First-principles data

formula	theory	mass per unit volume [g/cm3]	energy above the convex hull of competing phases [meV per atom]
dittmarite-type KMnPO4·H2O	r²SCAN+U+rVV10	3.05	-14